| Compound | Symmetry | Case | Functional | Remark | Result |
|---|---|---|---|---|---|
| amorphous InGaZnO4 | - | O atom (bonded to 2 In and 1 Zn; 3.67 Å from the defect) at an O vacancy with one H 4.0 Å away (charge -1; as H on metal; the missing O was bonded to 1 In, 1 Ga and 1 Zn; the metals nearest to the vacant site are Ga at 1.4 Å, In at 1.7 Å, Zn at 2.2 Å, Zn at 3.3 Å and In at 3.5 Å) | HSE06 on r2SCAN geometries | such values missed their lab check; a learned potential made the glass; metals trap two of the electrons, and in HSE06 such forms are almost never as stable as charge +1 | quadrupole coupling C_Q of ¹⁷O 4.82 MHz |
| monoclinic HfO2 | P21/c | Zr on Hf's site next to interstitial N, charge +2, spin 1/2, about C1 symmetry, nucleus: Zr with 7 O at 2.07 to 2.29 Å and 1 N at 2.40 Å, part of the defect, 2.4 Å from the atom with the most spin | DFT-HSE06 | - | quadrupole coupling eQVzz/h of ⁹¹Zr -18.2 MHz; field-gradient asymmetry η 0.22; net spin on the atom (in its Voronoi cell) -0.008 electrons; net s spin on the atom (in its PAW sphere) -0.001 electrons; net p spin on the atom (in its PAW sphere) -0.001 electrons; net d spin on the atom (in its PAW sphere) -0.005 electrons |
| amorphous In2O3 | - | In atom (neighbours O at 2.07, 2.09, 2.17, 2.18 and 2.30 Å; nearest metal In at 3.14 Å; 5.12 Å from the defect) at an O vacancy with one H 3.3 Å away (charge 0; as H on metal; the missing O was bonded to 3 In; the metals nearest to the vacant site are In at 1.6 Å, In at 2.1 Å, In at 2.4 Å, In at 3.1 Å and In at 3.8 Å) | LAK on r2SCAN geometries | not checked against measurements; a learned potential made the glass; the isotropic part lacks core polarization; this form is never the stable one in HSE06 | isotropic ¹¹⁵In hyperfine coupling 100 MHz; principal ¹¹⁵In hyperfine value (smallest in size) 96.0 MHz; principal ¹¹⁵In hyperfine value (middle in size) 97.0 MHz; principal ¹¹⁵In hyperfine value (largest in size) 106 MHz |
| W2C | P-31m | vacancy-assisted Hf migration, on W's site, paired with a vacancy of W | RPBE on r2SCAN geometries | not checked against measurements | solute-vacancy binding energy (positive if they attract) 0.09 eV |
| monoclinic ZrO2 | P2_1/c | interstitial C, net spin 1 μB at charge -3 and 0 μB at charge -4, in a metastable form at charge -4 | DFT-HSE06 | one charge is never the lowest (negative U); the same atoms are lower as another defect; such barriers missed their lab check, and real ones can be far lower | classical capture barrier from the configuration-coordinate curves (electron capture at charge -3) 0.01 eV; Marcus capture barrier (electron capture at charge -3) 0.02 eV |
| thermal ALD of Cu on Cu(111) cycling Cu(dmap)2 (step 1), O2 (step 2) and NH3 (step 3) | - | doses: 10 Pa for 2 s then 100 Pa for 10 s then 100 Pa for 10 s, with 5 s purges, dmap: 1-dimethylamino-2-propoxide | a mean-field microkinetic model on RPBE//rev-vdW-DF2 (worse than guessing on published processes) | this model missed its lab check; deposition by the precursor itself is probably false at low temperatures; the precursor already loosens a ligand as it lands; the model has no sink for the precursor's carbon, so any that stays limits growth; saturation is unsure, as dense layers rebuild the surface; no growth of Cu; that may be false, as this functional puts deposition too far uphill | net Cu growth per cycle (300 °C) 0.00 atoms/nm²; net Cu growth per cycle (400 °C) 0.00 atoms/nm² |
| the gas-phase addition WOF4 + BCl3 → W(BCl2O)ClF4 | - | - | r2SCAN-D4//ωB97X-D3(BJ) | not checked against measurements | reaction enthalpy at 298 K -67.4 kJ/mol |
| hydroxylated α-cristobalite SiO2(101) (single silanols, 4.9 OH/nm²) | - | band of the rock of CH3 bonded to Si (mixed with the antisymmetric Si-C stretch of CH3 bonded to Si; the 3rd highest in wavenumber of 3 such; 2 modes per cell) at the reacting site before the step O-SiMe3* + MoO2Cl2 → O-MoO2Cl* + SiMe3Cl (earlier: SiMe3(NMe2) binds at O-H and loses NMe2 as HNMe2), 1.6 nm² cell | rev-vdW-DF2 | such values missed their lab check in r2SCAN+rVV10; less sure, as it couples to atoms that were held | harmonic wavenumber (intensity-weighted mean) 659 cm-1 |
| the reaction CH3CHCH2* → CH2CHCH2* + H* on Al/Rh-terminated RhAl(110) precovered with 5.9 Al(CH3) per nm² | - | 1.01 nm² cell | r2SCAN+rVV10//rev-vdW-DF2 | the same calculation in rev-vdW-DF2 missed its lab check on clean surfaces' barriers; the surface itself rearranges; an adsorbed state may be short-lived; the layer rearranges into a higher form than its reference, and a lower one may exist | reverse activation barrier from the separately adsorbed products 1.31 eV |
| a Ge dangling bond (backed by two Ge and one O) near the interface of Al2O3 on Ge(001) | - | 0.9 Å into the Ge from interface 1, the upper (001) face of Ge against Al2O3, total charge 0, reaction: Ge-H → bare Ge + H in a nearby bond | DFT-HSE06 | one path at one site in one model; the bonds that change differ from those named; not checked against measurements | forward barrier 2.09 eV; reverse barrier 1.52 eV; reaction energy (final less initial state) 0.57 eV |
| AlN(10-10), with one F on each top Al and one H on each top N | - | surface F atom (bonded to B of the adsorbate; 1.1 Å above the adsorbate-free surface's top heavy atom) beside reacted BCl3 (split into BCl2F (with F from the slab, with no bond to the surface) and Cl (on Al)), coverage 1.08 per nm² | r2SCAN+rVV10 | other products may be lower | bond length F-B (to the adsorbate) 1.33 Å |
| reaction Al(CH3)3* → Al(CH3)2* + CH3* on Al/Ni-terminated NiAl(110) precovered with 7.5 CH3 per nm² | - | 0.94 nm² cell | harmonic transition-state theory on optB88-vdW//rev-vdW-DF2 | the same calculation in rev-vdW-DF2 missed its lab check on clean surfaces' barriers; the layer rearranges into a higher form than its reference, and a lower one may exist; an adsorbed state may be short-lived; the layer rearranges into a lower form than its reference; the layer has a lower arrangement that the search missed; the barrier may be too high, as the path starts above the reactants' lowest state; the saddle has no imaginary mode on a rigid slab | log10 of the backward rate constant in s⁻¹ (300 °C, per site at unit coverages) 3.7 |
| amorphous SiO2 on amorphous InGaZnO4 (model 2) | - | O atom (bonded to 1 N at 1.50 Å and 2 Si at 1.71 to 1.77 Å; bonded to the added N; 1.4 Å into the amorphous SiO2 from the interface) at an O vacancy with added N (charge +1; 1.6 Å into the amorphous SiO2 from the interface) in a stack | r2SCAN ΔSCF on HSE06 geometries | atoms' shifts narrowly missed their lab check; one small model of the interface | core-level O 1s binding-energy shift (relative to the same atom without the defect) 2.74 eV |
| Mo3Al | Pm-3n | vacancy-assisted Ni migration, on Mo's site, paired with a vacancy of Mo | RPBE on r2SCAN geometries | not checked against measurements; an upper bound; activation energies built on it missed their lab check | migration barrier (along [010]) 2.75 eV; upper bound on the migration barrier (in all three dimensions) 2.93 eV; top of the highest hop in which the guest moves (above the lowest guest-vacancy pair) 1.77 eV |
| Cl-terminated Si(100)-(2×1) (one Cl per dimer atom) | - | etch step (*Si)2(*SiCl)CCl + HCl(g) → (*Si)2CHCl + *SiCl2 (HCl breaking the C-Si dimer bond; C in place of the reacting Si atom), 1.18 nm² cell | r2SCAN+rVV10 | so low a frequency is only rough | lower bound on the transition state's imaginary frequency 188 cm-1 |
| gallium zinc oxide (amorphous, 1 Ga per 5 Zn) | - | Zn atom (neighbours O at 1.77 and 1.80 Å; nearest metal Zn at 2.86 Å; 2.45 Å from the defect) at an O vacancy (charge +2; the missing O was bonded to 1 Ga and 2 Zn; nearest metals Ga at 1.8 Å, Zn at 2.1 Å, Zn at 2.5 Å, Zn at 3.2 Å and Zn at 3.6 Å) | LAK ΔSCF on r2SCAN geometries | not checked against measurements; a learned potential made the glass; without the cell's charged background, about 0.2 eV higher per unit of positive charge | core-level Zn 2p binding-energy shift (relative to its element's mean in the defect-free film) 1.14 eV |